Calculated properties

[r2SCAN] Ge2Sb2Se5 [P-3m1], (0001) surface: surface formation energy = 0.04 J/m^2
[r2SCAN] (21-31)-oriented La6TcO12 surface [R-3]: surface formation energy = 0.66 J/m^2
[r2SCAN] (0 1 0)-oriented ordered Mg0.75Cd0.25Se surface [Pmn21]: surface formation energy = 0.43 J/m^2
[r²SCAN+rVV10] (11-20)-oriented BaZnSiO4 surface [P63]: surface formation energy = 1.22 J/m^2
[r²SCAN+rVV10] Cs2In4O7 [P-31m], (10-10) surface: surface formation energy = 0.88 J/m^2
[r2SCAN] (0 1 0)-oriented Cd2ZnO3 surface [Imm2]: surface formation energy = 1.00 J/m^2
[r2SCAN] Zn2Sn2SbP3 [P2221], (101) surface: surface formation energy = 0.66 J/m^2
[r2SCAN] YGe3 [Cmcm], (170) surface: surface formation energy = 0.92 J/m^2
[r²SCAN+rVV10] (0001)-oriented Mg2Al2Se4S surface [P-3m1]: surface formation energy = 0.12 J/m^2
[r²SCAN+rVV10] (1 3 0)-oriented RbAgHfSe3 surface [Cmcm]: surface formation energy = 0.42 J/m^2
[r2SCAN] (1 1 3)-oriented SrIr2GaSi surface [P4/nmm]: surface formation energy = 1.41 J/m^2
[r2SCAN] (2 2 1)-oriented CsCl-type TlI surface [Pm-3m]: surface formation energy = 0.15 J/m^2